{"compound": "interstitial H at the Σ5 (210)[001] symmetric tilt grain boundary in fluorite NiSi2", "system": "one solute atom per 1.30 nm²", "method": "GGA-PBEsol", "remark": "not checked against measurements", "segregation energy of the most favorable segregation site, with respect to an interstitial site in bulk NiSi₂ (negative for binding) [eV]": -1.14}
{"compound": "trigonal Te", "space_group": "P3₁21, trigonal", "system": "O(Te)", "method": "r²SCAN+rVV10", "Bader charge on O for defect charge state q = 0 [e]": -1.10, "Bader charge on O for defect charge state q = -2 [e]": -1.11}
{"compound": "dissociative ionization of gaseous CH₂Br₂ into CH₂Br + Br⁺ + 2 e⁻ by electron impact", "method": "CCSD(T)//ωB97X-D3(BJ)", "thermochemical threshold Eth(0 K) [eV]": 14.39}
{"compound": "amorphous InGaZnO₄", "system": "O atom (bonded to 3 Ga; 3.95 Å from the defect) at an O vacancy holding one H (charge +1; as H on metal; the missing O was bonded to 1 In and 2 Zn; nearest metals Zn at 2.0 Å, In at 2.1 Å, Zn at 2.3 Å, Ga at 2.8 Å and Ga at 3.0 Å)", "method": "r²SCAN", "remark": "not checked against measurements; a learned potential made the glass; without the cell's charged background, about 0.2 eV higher per unit of positive charge; with the core hole its sign may differ", "initial-state contribution to the O 1s binding energy shift from the average over O atoms in the defect-free film [eV]": 0.91, "defect-induced initial-state shift in the O 1s binding energy of the same atom [eV]": 0.01}
{"compound": "the reaction CH2CH* + O* → C2H2* + OH* on Ru(10-11)", "method": "harmonic transition-state theory on RPBE//rev-vdW-DF2", "log10 of the forward rate constant in s⁻¹ at 200 °C, per site at unit coverages": 3.3, "log10 of the forward rate constant in s⁻¹ at 300 °C, per site at unit coverages": 5.0, "log10 of the forward rate constant in s⁻¹ at 400 °C, per site at unit coverages": 6.2, "common logarithm of the rate constant of the back reaction in s⁻¹ per site, at 300 °C and unit coverages": 5.2}
{"compound": "the reaction Si3H8* + Cl* → SiH3SiH2SiH2* + HCl* on Si-terminated IrSi(011) (axes b < a < c)", "method": "harmonic transition-state theory on r²SCAN+rVV10//rev-vdW-DF2", "remark": "the same calculation in rev-vdW-DF2 missed its lab check on barriers; only an estimate, as no saddle converged; further bonds break past the saddle", "log10 of the forward rate constant in s⁻¹ at 200 °C, per site at unit coverages": 10.6, "log10 of the forward rate constant in s⁻¹ at 300 °C, per site at unit coverages": 10.8, "log10 of the forward rate constant in s⁻¹ at 400 °C, per site at unit coverages": 11.0}
{"compound": "Ti–O bond cleavage by HCl in the titanium silicate cluster model Ti(OH)₃-OSi(OH)₃ in aqueous solution", "system": "3 further explicit waters, etchant at 1 mol/L, its parts already together, a path on which the metal first binds the new group", "method": "ωB97M-V/C-PCM//B3LYP-D4", "remark": "this method missed its lab check; includes the metal's uptake of water; the metal may hold too few waters; forms with a further bridge, which can be much lower, were left out", "free energy of the pre-reaction complex with respect to the isolated reactants at 25 °C [kJ mol⁻¹]": -20.4, "G_rel of the 1st TS (forming Ti–Cl bond, 25 °C, zero at separated reactants) [kJ mol⁻¹]": -30.2, "relative Gibbs energy of intermediate 1 (bond intact, new group other than H2O on the metal center, 25 °C, separated reactants = 0) [kJ mol⁻¹]": -29.6, "Gibbs free energy of the second transition state (H transfer) relative to the separated reactants at 25 °C [kJ mol⁻¹]": 9.4, "free energy of intermediate 2, with the bond unbroken and a new non-aqua ligand on the metal centre, relative to the isolated reactants at 25 °C [kJ mol⁻¹]": -0.9, "G(TS3, Ti-O breaking) − ΣG(isolated reactants) at 25 °C [kJ mol⁻¹]": 15.2}
{"compound": "amorphous Si₂N₂O terminated with 1.7 NH₂, 3.4 OH and 3.4 NH groups per nm²", "system": "etch step (*NH)(*O)SiF2 + HF(g) → (*O)SiF3···*NH2 (HF adding across the Si-N back bond; once the site has reacted with 1 HF), at the Si that starts bonded to F at 1.58, F at 1.60, O at 1.62 and N at 1.68 Å, 1.18 nm² cell", "method": "RPBE//r²SCAN+rVV10", "remark": "not checked against measurements; one patch of a glass that a learned potential made; one site of one small amorphous model; the surface is metastable, as it has a lower form", "adsorption energy E_ads before reaction (negative = exothermic) [eV]": -0.45, "reaction energy from separated reactants to product at the most favorable site found [eV]": 0.03}
{"compound": "amorphous SiO₂ surface with an OH density of 4.1 nm⁻²", "system": "reaction O-H* + AlCl3 → O-AlCl2* + HCl at a full inhibitor layer of (dimethylamino)trimethylsilane (bound by SiMe3(NMe2) + H* → SiC3H9* + C2H7N; 2.8 per nm²), less one molecule per cell,, 1.45 nm² cell, gas at 10 Pa", "method": "transition-state theory on ωB97M-V//r²SCAN+rVV10", "remark": "not checked against measurements; one patch of a glass that a learned potential made; the slab has a lower form; with estimated vibrations", "log10 of the net turnover frequency in s⁻¹ at 150 °C, neglecting competing reactions": 4.2, "log10 of the net turnover frequency in s⁻¹ at 250 °C, neglecting competing reactions": 4.3, "log10 of the net turnover frequency in s⁻¹ at 350 °C, neglecting competing reactions": 4.3}
{"compound": "the gas-phase reaction MoCl4(thf)2 + H2 → MoHCl3(thf)2 + HCl", "system": "thf: tetrahydrofuran", "method": "PBE0-D3(BJ)", "magnitude of the imaginary frequency at the transition state [cm-1]": 116, "rTS(H-H, breaking) [Å]": 1.164, "breaking Mo-Cl bond length in the transition state [Å]": 3.061, "length of the incipient Cl-H bond at the first-order saddle point [Å]": 1.401, "length of the incipient Mo-H bond at the first-order saddle point [Å]": 1.732}
{"compound": "gas-phase reaction HfCl4 + Si(OH)(OSiH3)3 → Hf(OSi(OSiH3)3)Cl3 + HCl", "system": "second reactant: a molecular model of a lone silanol; surface modeled: silica", "method": "transition-state theory with Eckart tunneling on r²SCAN-D4//ωB97X-D3(BJ)", "remark": "not checked against measurements; another of the model's groups binds in the highest saddle, which may lie too low; overstated, as the saddle lies below the reactants", "log₁₀ of the second-order rate constant (cm³ molecule⁻¹ s⁻¹) in the infinite-pressure limit at 100 °C": -14.4, "log₁₀ of the second-order rate constant (cm³ molecule⁻¹ s⁻¹) in the infinite-pressure limit at 200 °C": -14.9, "log₁₀ of the second-order rate constant (cm³ molecule⁻¹ s⁻¹) in the infinite-pressure limit at 300 °C": -15.2, "log₁₀ of the second-order rate constant (cm³ molecule⁻¹ s⁻¹) in the infinite-pressure limit at 400 °C": -15.4}
{"compound": "free-standing (100) slab of polar orthorhombic (Pca21) HfO₂ with 6 cation layers", "system": "polar axis c, bare", "method": "LDA on r²SCAN+rVV10 geometries", "remark": "not checked against measurements", "surface energy σ (mean of both faces) [J/m2]": 1.91, "total energy relative to the bulk m-phase (P21/c) [meV per cation]": 551.1, "polymorph energy of the bulk from which the slab was cut, measured from the monoclinic (P21/c) bulk [meV per cation]": 48.6, "magnitude of the vacuum-level step across the film [eV]": 0.00}
{"compound": "Mo (110), bare", "system": "reaction Mo(CO)6 → Mo(CO)6* (between the inhibitors) at a full inhibitor layer of C6H6 (bound by C6H6 → C6H5* + ½ H2; 2.6 per nm²), 1.54 nm² cell, gas at 10 Pa", "method": "transition-state theory on optB88-vdW//r²SCAN+rVV10", "remark": "not checked against measurements; from a constrained structure, not a true saddle; the inhibitors move aside, over an unknown barrier; the top may be a constrained point on the way into the layer; with estimated vibrations", "Arrhenius activation energy referenced to the adsorbed state at 250 °C [eV]": 0.61, "base-10 logarithm of the unimolecular rate constant from the adsorbed state in s⁻¹ at 250 °C": 4.9, "log10 of the reverse rate constant in s⁻¹ at 250 °C": -10.6, "log10 of the reactive sticking probability at 250 °C": -6.6}
{"compound": "InP (space group F-43m) doped with Cd to 1.2×10²¹ cm⁻³ (6.25% substitution of In)", "system": "periodic array of neutral dopants, at the undoped r2SCAN+rVV10 lattice, no spin-orbit coupling", "method": "r²SCAN", "remark": "the same calculation in HSE06 missed its lab check", "increase in the optical absorption threshold energy [eV]": 0.484, "optical (conductivity) effective mass of holes [m_0]": 0.547, "unscreened plasma energy ħω_p [eV]": 1.76}
{"compound": "the aqueous cleavage of the Si-O bond of Si(OH)2F-OSiH3 (a cluster model of SiO2) by water (helped by H2SO4)", "system": "3 further explicit waters, etchant at 1 mol/L, its parts already together, associative path", "method": "r²SCAN-D4/SMD//B3LYP-D4", "remark": "this method missed its lab check", "free energy of the pre-reaction complex with respect to the isolated reactants at 25 °C [kJ mol⁻¹]": 15.2, "G_rel of the 1st TS (forming Si–O bond, 25 °C, zero at separated reactants) [kJ mol⁻¹]": 52.3, "ΔG for forming the first intermediate, an adduct, from the separate reactants at 25 °C [kJ mol⁻¹]": 38.2, "Gibbs free energy of the second transition state (H transfer) relative to the separated reactants at 25 °C [kJ mol⁻¹]": 50.2, "G_rel of intermediate 2 (adduct, 25 °C, reference: reactants at infinite separation) [kJ mol⁻¹]": 52.9, "G_rel of the 3rd intermediate (adduct, T = 25 °C, zero at isolated reactants) [kJ mol⁻¹]": 55.4}
{"compound": "cubic Y2O3", "space_group": "Ia-3", "system": "vacancy of O next to a vacancy of Y, charge -1, on the Y site with 6 O at 2.25 to 2.33 Å, atom: Y with 5 O at 2.14 to 2.28 Å, 2.5 Å from the defect", "method": "HSE06 ΔSCF on r²SCAN geometries", "remark": "such values missed their lab check, which had only other elements", "Y 3d core-level shift relative to the same site in the perfect crystal [eV]": 0.23, "Y 3d core-level binding energy shift relative to the average over Y sites in the perfect crystal [eV]": 0.21}
{"compound": "β-Si₃N₄", "system": "C(Si)–C(Si) pair, charge -4, C1 but nearly Cs symmetry", "method": "HSE06 at r²SCAN's lattice", "remark": "the structure may be metastable in r2SCAN; further local modes may be missing", "defect bond length d_C-N (shortest) [Å]": 1.185, "carbon–carbon bond distance in the defect centre [Å]": 1.307}
{"compound": "gas-phase reaction Ta(NMe2)5 → TaH(NMe2)4 + MeN=CH2", "method": "r²SCAN-D4//PBE0-D3(BJ)", "remark": "not checked against measurements; the saddle lies below the separated products", "enthalpy of activation, ΔH‡, at T = 298 K for one step [kJ mol⁻¹]": 156.6}
{"compound": "amorphous phase of In-Ga-Zn-O with 3:2:1 cation stoichiometry", "system": "O atom (bonded to 1 In, 1 Ga and 1 Zn; 2.90 Å from the defect) at an O vacancy holding one H (charge +1; as H on metal; the missing O was bonded to 2 In and 2 Ga; nearest metals Ga at 2.1 Å, In at 2.2 Å, In at 2.2 Å, Ga at 2.4 Å and In at 3.5 Å)", "method": "r²SCAN", "remark": "not checked against measurements; a learned potential made the glass; without the cell's charged background, about 0.2 eV higher per unit of positive charge; with the core hole its sign may differ", "initial-state contribution to the O 1s binding energy shift from the average over O atoms in the defect-free film [eV]": -0.06, "defect-induced initial-state shift in the O 1s binding energy of the same atom [eV]": 0.19}
{"compound": "gas-phase reaction CHCCHO → CHCCO + H", "method": "a collision-limit estimate on CCSD(T)//PBE0-D3(BJ) with Lindemann falloff", "remark": "not checked against measurements", "log10(k_max / s⁻¹) at 300 °C in 100 Pa N₂, with k_max an upper bound on the rate constant": -18.5}
{"compound": "Pb2ZrTiO6", "space_group": "R3m", "system": "interstitial F", "method": "r²SCAN", "remark": "the guest may have taken a host atom's site", "nearest-neighbour distance dNN of F (neighbour: Ti), charge +1 [Å]": 2.09}
{"compound": "gaseous FeI2(CO)", "system": "name: carbonyldiiodoiron", "method": "PBE0-D3(BJ)//ωB97X-D3(BJ)", "remark": "not checked against measurements", "ionisation energy (vertical) [eV]": 8.80, "IE_ad (rearranged cation structure) [eV]": 8.82, "electron affinity E(optimized neutral) − E(optimized anion) [eV]": 2.84}
{"compound": "bare (111)-oriented rhodium surface", "system": "Si atom (bonded to 4 C) of intact adsorbed SiMe4, coverage 1.01 per nm²", "method": "RPBE ΔSCF on r²SCAN+rVV10 geometries", "remark": "its lab check passed, but had no case like this; the hole is probably overscreened in this small cell", "binding energy Eb of the silicon 2p3/2 level with respect to the Fermi energy after calibration to one experimental line [eV]": 99.91}
{"compound": "clean Si₀.₇₅Ge₀.₂₅(001)-(2×1), coherently strained to the Si lattice constant (−1.0%)", "system": "reaction Si2H6(g) → Si2H5* + H* (dissociative adsorption) at the two atoms of one dimer (bare Ge and bare Ge), 2.36 nm² cell", "method": "transition-state theory on r²SCAN+rVV10", "remark": "this method missed its lab check on barriers; one random arrangement of the alloy", "base-10 logarithm of the per-site rate (s⁻¹, per free site) of barrier crossing from the gas at 1 Torr and 400 °C": 1.6, "base-10 logarithm of the per-site rate (s⁻¹, per free site) of barrier crossing from the gas at 1 Torr and 600 °C": 1.6, "base-10 logarithm of the per-site rate (s⁻¹, per free site) of barrier crossing from the gas at 1 Torr and 800 °C": 1.6, "base-10 logarithm of the per-site rate (s⁻¹, per free site) of barrier crossing from the gas at 1 Torr and 1000 °C": 1.6, "common logarithm of the rate constant in s⁻¹ for the adsorbed reactant to cross the barrier at 400 °C": 8.4, "common logarithm of the rate constant in s⁻¹ for the adsorbed reactant to cross the barrier at 600 °C": 9.1}
{"compound": "N-doped tetragonal (P42/nmc) ZrO₂ with N on 3.12% of anion sites and charge-compensating O vacancies on 1.56% of O sites", "system": "clamped to the polar phase's (001) plane at +2% biaxial strain, in its own lowest orientation, Zr32O61N2 cell", "method": "GGA-PBEsol", "remark": "not checked against measurements; the tetragonal cell is distorted, and is tetragonal only on average", "smallest pseudocubic lattice constant [Å]": 5.144, "second-longest pseudocubic lattice parameter [Å]": 5.155, "largest of the three pseudocubic cell lengths [Å]": 5.357}
{"compound": "ZrN", "space_group": "Fm-3m", "system": "Pt on N's site, rich limits set by the pure elements or spontaneous vacancies, ignoring other compounds", "method": "optB86b-vdW on r²SCAN geometries", "remark": "not checked against measurements", "defect formation energy of dissolved Pt, Zr-rich chemical potentials, bulk Pt reference [eV]": 2.28, "defect formation energy of dissolved Pt, N-rich chemical potentials, bulk Pt reference [eV]": 5.10}
{"compound": "H₃PO₄ attack on cluster-modeled low-k organosilicate (Si(CH₃)₃-OH) in water with Si-O bond rupture", "system": "3 further explicit waters, etchant at 1 mol/L, direct path with no adduct", "method": "r²SCAN-D4/SMD//B3LYP-D4", "remark": "this method missed its lab check; the change with temperature is unreliable; a structure keeps a stray imaginary mode", "log₁₀(k_TST/s⁻¹) per bond (80 °C, [etchant] = 1 M)": -2.3, "log₁₀(k_TST/s⁻¹) per bond (160 °C, [etchant] = 1 M)": -1.0}
{"compound": "Al at the Σ13 (431)[-111] symmetric tilt grain boundary in fcc Cu", "system": "substituting for Cu 1.6 Å from the boundary plane, one solute atom per 0.98 nm²", "method": "r²SCAN", "remark": "this method missed its lab check", "E_seg relative to a substitutional site in bulk Cu (negative if bound) [eV]": -0.08}
{"compound": "reaction Sc(CH3NC(CH3)NCH2)(Me-amd)* → Sc(Me-amd)* + CH3NC(CH3)NCH2* on Al/Sc-terminated Al3Sc(111)", "system": "Me-amd: N,N'-dimethylacetamidinate", "method": "rev-vdW-DF2", "remark": "this method puts whole depositions too far uphill", "ΔE of reaction with adsorbates at infinite separation [eV]": 0.49}
{"compound": "Si(OH)₂F–OSiH₃ + H₃O⁺(aq) (Si–O acid hydrolysis, SiO₂ cluster model)", "system": "4 further explicit waters, etchant at 1 mol/L, associative path", "method": "PBE0-D3(BJ)/SMD//B3LYP-D4", "remark": "this method missed its lab check; in ωB97M-V/SMD it lies below a neighboring minimum, so is no barrier from that side; probably too high, as the hydronium must stay beside the bond", "Gibbs free energy of the second transition state (H transfer) relative to the separated reactants at 25 °C [kJ mol⁻¹]": 55.8}
{"compound": "short-circuited W(110)/Pca2_1-Hf₀.₅Zr₀.₅O₂(001)/W(110) heterostructure", "system": "8 cation planes thick, ordered alloy, bcc W strained to fit the film, abrupt single-domain model, polarization counted from cubic fluorite, with Ti in place of all the outermost cations at its top interface", "method": "RPBE on r²SCAN+rVV10 geometries", "remark": "not checked against measurements; such voltages were far off in lab checks, mostly with the wrong sign", "built-in potential at zero displacement field (top minus bottom electron barrier) [V]": 0.06}
{"compound": "magnesium- and silicon-codoped wurtzite GaN, with 4.17% and 4.17% of cation sites occupied, respectively", "system": "stress-free, one quasi-random Ga44Mg2Si2N48 cell, single domain", "method": "LDA", "remark": "not checked against measurements", "C11 [GPa]": 361, "C12 [GPa]": 137, "C13 [GPa]": 101, "C33 [GPa]": 400, "C44 [GPa]": 95}